{"formula": "In_Si defect 2.3 Å beneath the Mo/Si-terminated tetragonal MoSi2(110) surface", "xc": "rev-vdW-DF2", "Δz of In from the topmost clean-surface atoms (positive outward) [Å]": -2.20, "off-site displacement of In [Å]": 0.08, "nearest In–Si separation [Å]": 2.64, "nearest In–Mo separation [Å]": 2.68, "Bader net atomic charge Q(In) [e]": 0.22, "maximum host-atom displacement [Å]": 0.22}